According to r²SCAN with semicore states, an O atom (bonded to 1 Ga and 2 Zn at 1.83 to 1.93 Å) in non-crystalline Ga-Zn oxide of metal composition Ga:Zn = 1:1 (quenched, defect-free, sample ID 7) (remark: such values missed their lab check; a learned potential made the glass) has an oxygen-17 quadrupolar coupling C_Q of 5.99 MHz.

At the HSE06 on r²SCAN geometries level, an O atom (neighbours Zn at 1.98 Å (which has 5 O), Zn at 2.03 Å (3 O), Ga at 2.05 Å (5 O), In at 2.09 Å (4 O); 2.38 Å from the defect) at an O vacancy with one H 4.7 Å away (charge 0; as H on metal; the missing O was bonded to 1 In and 2 Zn; the metals nearest to the vacant site are In at 1.6 Å, Zn at 2.2 Å, Zn at 2.4 Å, Zn at 3.1 Å and Ga at 3.4 Å) in a-InGaZnO (In:Ga:Zn = 1:1:2) (remark: not checked against measurements; a learned potential made the glass; it may ionize in a larger cell; this form is never the stable one in HSE06) shows a ¹⁷O isotropic hfcc of -48.6 MHz, a ¹⁷O hyperfine principal value (smallest in magnitude) of -32.5 MHz, a ¹⁷O HFC tensor principal value of intermediate magnitude of -32.7 MHz and a largest-magnitude principal value of the ¹⁷O hyperfine tensor of -80.4 MHz.

According to LAK on r²SCAN geometries, an O atom (bonded to 3 Ga; 2.85 Å from the defect) at an O vacancy (charge 0; the missing O was bonded to 3 Ga; nearest metals Ga at 1.5 Å, Ga at 1.6 Å, Ga at 2.1 Å, Ga at 3.2 Å and Ga at 3.4 Å) in amorphous-phase Ga₂O₃ (remark: such values missed their lab check; a learned potential made the glass) has an oxygen-17 quadrupolar coupling C_Q of 4.66 MHz.

According to DD-PBE0 on HSE06 geometries, F on O's site next to Y on Ge's site in alpha-quartz GeO2 [P3121] (charge +1, spin 1/2, about C1 symmetry, nucleus: O with 1 Ge at 1.71 Å and 1 Y at 2.05 Å, 2.85 Å from the atom with the most spin) has an isotropic ¹⁷O HFCC of -8.38 MHz, an electron–nuclear dipolar coupling constant T for ¹⁷O (A∥ = A_iso + 2T) of -4.33 MHz, a ¹⁷O NQCC of -5.86 MHz and a net unpaired spin inside the atomic Voronoi polyhedron of 0.023 electrons.

According to transition-state theory on r²SCAN+rVV10, the reaction Zn-O + H2 → Zn-H + H-O of one molecule with one Zn-O bond in vitreous ZnSnO₃ (one typical site, d(Zn–O) = 2.07 Å, ∠Zn–O–X = 80°, 109° and 125° to this bond, attacked Zn coordination 4 O, leaving O coordination 3 Zn + 1 Sn) (remark: not checked against measurements; a learned potential made the glass; other bonds change too; the search is unsure in glasses with a metal; reducing the cations instead may be far more favourable; includes the molecule's move from another atom, where it may react more easily; a higher saddle may lie on the way; no tunnelling or back reaction) has a log₁₀ k (k in s⁻¹, from the reactant complex, 400 °C) of 4.5 and a log₁₀ k (k in s⁻¹, from the reactant complex, 900 °C) of 8.1.

At the ωB97M-V/SMD//B3LYP-D4 level, the aqueous cleavage of the Si-O bond of Si(OH)2-O in the ring Si(OH)2O(SiH2O)3 (a cluster model of SiO2) by HO2⁻ (keeping its O-O bond) (3 further explicit waters, etchant at 1 mol/L, associative path) (remark: this method missed its lab check) shows a relative Gibbs energy of the pre-reactive complex (25 °C, separated reactants as zero) of -19.5 kJ mol⁻¹, a G_rel of the 1st TS (forming Si–O bond, 25 °C, zero at separated reactants) of 24.7 kJ mol⁻¹, a ΔG(INT) vs. separated reactants (adduct, 25 °C) of 0.6 kJ mol⁻¹, a ΔG‡(TS2) with respect to the separated reactants for Si–O bond scission at 25 °C of 38.2 kJ mol⁻¹ and a G(product complex) − G(separated reactants) at 25 °C of 0.3 kJ mol⁻¹.

At the r²SCAN+rVV10 with HSE06 band edges level, the point defect B_Mg in ordered Mg₀.₅Zn₀.₅Se [P4̄m2, #115] (atomically ordered alloy, each species in equilibrium with its pure elemental phase) (remark: not checked against measurements) shows a formation energy (E_F = E_g/2) of 3.71 eV and a favoured charge state with the Fermi energy at the middle of the band gap of 1 e.

At the DFT (r2SCAN) level, vacancy-mediated gold diffusion in HfC (hafnium carbide) [Fm3̄m, #225] (substitutional on the C site, paired with V_C) shows a magnetic moment of Au in the lowest-energy state of 0 μ_B, a defect relaxation volume in the ground state of 18.4 Å³, a nearest gold-hafnium separation in the lowest-energy state of 2.57 Å and a nearest gold-carbon separation in the lowest-energy state of 3.28 Å.

At the rev-vdW-DF2 level, H substituting for one Al atom at a depth of 4.2 Å in Al/Ru-terminated RuAl(110) (side-of-vacancy site for H, vacancy formation energy included) shows a height of H relative to the top atomic plane of the clean surface of -4.93 Å, an off-site relaxation distance of hydrogen of 1.14 Å, a H–Ru nearest-neighbour distance of 1.79 Å, a H–Al nearest-neighbour distance of 2.10 Å, a Bader charge of the hydrogen atom of -0.19 e and a largest shift in a host atom's position of 0.11 Å.

According to rev-vdW-DF2, atomic hydrogen adsorbed on iridium (111) with nitrogen preadsorbed at 3.7 atoms/nm² (simulation cell of 1.61 nm² in the surface plane) has a net Bader charge of the adsorbate of -0.05 e, an adsorption-induced work function change of 0.00 eV and a maximum harmonic vibrational wavenumber of the adsorbate of 2122 cm⁻¹.

According to transition-state theory with Eckart tunneling on PW6B95-D3(BJ)//ωB97X-D3(BJ), the gas-phase protolysis TaH3Cp2 + HCOOH → TaH2(HCOO)Cp2 + H2 (remark: the same calculation in ωB97M-V missed its lab check on rates) has a base-10 logarithm of the limiting high-pressure rate constant k_∞ in cm³ molecule⁻¹ s⁻¹ at 100 °C of -25.9, a base-10 logarithm of the limiting high-pressure rate constant k_∞ in cm³ molecule⁻¹ s⁻¹ at 200 °C of -23.5, a base-10 logarithm of the limiting high-pressure rate constant k_∞ in cm³ molecule⁻¹ s⁻¹ at 300 °C of -21.8 and a base-10 logarithm of the limiting high-pressure rate constant k_∞ in cm³ molecule⁻¹ s⁻¹ at 400 °C of -20.7.

At the DFT (r2SCAN) level, an O atom (bonded to 4 Zn; 3.95 Å from the defect) at interstitial H (charge -1; as H on metal; nearest metals Zn at 1.6 Å, Zn at 1.7 Å, Zn at 2.0 Å, Zn at 2.6 Å and Zn at 3.4 Å) in non-crystalline In-Zn oxide of metal composition In:Zn = 1:3 (remark: not checked against measurements; a learned potential made the glass; usually not the lowest form at this charge; without the cell's charged background, about 0.2 eV higher per unit of positive charge; with the core hole its sign may differ) shows an initial-state chemical shift of the O 1s binding energy from its mean in the defect-free film of 0.24 eV and an initial-state chemical shift of the O 1s XPS binding energy from the same atom's defect-free value of -0.12 eV.